crystal & space group & case & functional & remark & result \\
\hline
orthorhombic TiVNb2N2 & No. 44 & - & PET-OMAD-S (machine-learned potential) & - & lowest optical phonon at the zone centre (negative if imaginary) 170.6 cm⁻¹ \\
tetragonal ordered Sn0.5Ge0.5Se0.5Te0.5 & No. 99 & 1.5 GPa & PBEsol & - & lowest optical phonon at the zone centre (negative if imaginary) 37.40 cm⁻¹ \\
Heusler Co2MnGa & Fm-3m & +1.6% uniaxial strain along [110] & HSE06 & doubtful & lowest optical phonon at the zone centre (negative if imaginary) 169.1 cm⁻¹ \\
monoclinic Ba2LaTaO6 & No. 12 & -3% (001) biaxial strain & r2SCAN+D3(BJ) & - & lowest optical phonon at the zone centre (negative if imaginary) 97.37 cm⁻¹; mean electronic relative permittivity 4.362; long-wavelength refractive index (mean over directions) 2.089 \\
trigonal HgZn5S3Se3 & No. 156 & - & r2SCAN & - & lowest optical phonon at the zone centre (negative if imaginary) 23.85 cm⁻¹; lattice thermal conductivity across the c axis at 300 K 4.234 W/(m K); mean lattice thermal conductivity at 300 K with a single isotope of each element 3.332 W/(m K) \\
tetragonal MgC2 & No. 136 & +1.6% (110) biaxial strain & r2SCAN & - & lowest optical phonon at the zone centre (negative if imaginary) -129.4 cm⁻¹; mean electronic relative permittivity 3.858; long-wavelength refractive index (mean over directions) 1.964 \\
rhombohedral Zr2Ir3Ga2 & No. 166 & - & PBEsol & - & lowest optical phonon at the zone centre (negative if imaginary) 60.36 cm⁻¹ \\
monoclinic Hf2W & No. 12 & - & PET-OMat-S (machine-learned potential) & - & lowest optical phonon at the zone centre (negative if imaginary) 62.67 cm⁻¹ \\
monoclinic TlAlPAs & No. 8 & - & PBEsol & - & lowest optical phonon at the zone centre (negative if imaginary) 31.64 cm⁻¹ \\
V2Al & I4/mmm & - & HSE06 & - & lowest optical phonon at the zone centre (negative if imaginary) 284.4 cm⁻¹ \\
RhPt2Zn & Cmmm & -4.5% biaxial strain in the (001) plane & r2SCAN & - & lowest optical phonon at the zone centre (negative if imaginary) 74.57 cm⁻¹ \\
orthorhombic CaYGe2 & No. 38 & - & PET-OMAD-S (machine-learned potential) & - & lowest optical phonon at the zone centre (negative if imaginary) 96.91 cm⁻¹ \\
trigonal ordered K0.5Na0.5CuSe & No. 164 & -2% (0001) biaxial strain & HSE06 & - & lowest optical phonon at the zone centre (negative if imaginary) 49.78 cm⁻¹ \\
monoclinic Rb2ZrClI3Br2 & No. 8 & +1% uniaxial deformation along [001] & r2SCAN & - & lowest optical phonon at the zone centre (negative if imaginary) 16.80 cm⁻¹; mean electronic relative permittivity 3.438; long-wavelength refractive index (mean over directions) 1.854 \\
Ag2SnGeBr6 & R3 & -1.5% uniaxial strain along [0001] & r2SCAN & - & lowest optical phonon at the zone centre (negative if imaginary) 26.40 cm⁻¹ \\
rhombohedral ordered Ga0.25Al0.75P0.25Sb0.75 & No. 160 & - & PBEsol & - & lowest optical phonon at the zone centre (negative if imaginary) 41.40 cm⁻¹ \\